DFT results

| crystal | symmetry | case | method | remark | result |
|---|---|---|---|---|---|
| VSi2 | P6222 | P migration by the interstitial mechanism, on the way P takes a site of Si and pushes that atom out | PBEsol on rescaled r²SCAN geometries | not checked against measurements; a lower path may have been missed | migration barrier for diffusion in three dimensions (without zero-point energy) 1.37 eV; migration barrier for diffusion in three dimensions (with zero-point energy from r2SCAN) 1.34 eV |
| Al3Nb | I4/mmm | B_i diffusion | PBEsol on rescaled r²SCAN geometries | not checked against measurements | migration barrier for diffusion in three dimensions (without zero-point energy) 2.38 eV; migration barrier for diffusion in three dimensions (with zero-point energy from r2SCAN) 2.33 eV |
| HfN | Fm-3m | Cl_i diffusion, at rest Cl takes a site of N and pushes that atom out | PBEsol on rescaled r²SCAN geometries | not checked against measurements; the small cell strains the interstitial, raising its energy; the small cell strains the saddle, raising its energy | migration barrier for diffusion in three dimensions (without zero-point energy) 1.94 eV; migration barrier for diffusion in three dimensions (with zero-point energy from r2SCAN) 1.94 eV |
| CoSi | P213 | S migration by the interstitial mechanism | PBEsol on rescaled r²SCAN geometries | not checked against measurements; the small cell strains the interstitial, raising its energy; the small cell strains the saddle, raising its energy | migration barrier for diffusion in three dimensions (without zero-point energy) 0.42 eV; migration barrier for diffusion in three dimensions (with zero-point energy from r2SCAN) 0.41 eV |
| Al | Fm-3m | Ar_i diffusion, at rest Ar takes a site of Al and pushes that atom out | PBEsol on rescaled r²SCAN geometries | not checked against measurements; the small cell strains the interstitial, raising its energy; the small cell strains the saddle, raising its energy; reaching this path from the most stable site may cost more | migration barrier for diffusion in three dimensions (without zero-point energy) 0.64 eV; migration barrier for diffusion in three dimensions (with zero-point energy from r2SCAN) 0.63 eV |
| W | Im-3m | Ar_i diffusion | r2SCAN | not checked against measurements; the small cell strains the interstitial, raising its energy; the small cell strains the saddle, raising its energy | migration barrier for diffusion in three dimensions (without zero-point energy) 0.31 eV; migration barrier for diffusion in three dimensions (with zero-point energy) 0.29 eV |
| Al2Pt | Fm-3m | Br_i diffusion, at rest Br takes a site of Pt and pushes that atom out | r²SCAN+rVV10 on rescaled r²SCAN geometries | not checked against measurements; the lowest interstitial has a host atom off its site, which may take a high barrier to reach; in the undisturbed crystal it would dissolve less, bind to vacancies much more strongly and perhaps move faster; reaching this path from the most stable site may cost more | migration barrier for diffusion in three dimensions (without zero-point energy) 2.76 eV; migration barrier for diffusion in three dimensions (with zero-point energy from r2SCAN) 2.76 eV |
| AlCTi2 | P63/mmc | F_i diffusion | r2SCAN | not checked against measurements | migration barrier for diffusion in three dimensions (without zero-point energy) 5.22 eV; migration barrier for diffusion in three dimensions (with zero-point energy) 5.24 eV |
| CTa | Fm-3m | P_i diffusion, at rest P takes a site of C and pushes that atom out | r²SCAN+rVV10 on rescaled r²SCAN geometries | not checked against measurements; the small cell strains the interstitial, raising its energy; the small cell strains the saddle, raising its energy; reaching this path from the most stable site may cost more | migration barrier for diffusion in three dimensions (without zero-point energy) 2.79 eV; migration barrier for diffusion in three dimensions (with zero-point energy from r2SCAN) 2.78 eV |
| B2Ta | P6/mmm | O_i diffusion | r²SCAN+rVV10 on rescaled r²SCAN geometries | not checked against measurements; the real crystal is probably full of vacancies, unlike this ideal one; a lower path may have been missed | migration barrier for diffusion in three dimensions (without zero-point energy) 1.34 eV; migration barrier for diffusion in three dimensions (with zero-point energy from r2SCAN) 1.29 eV |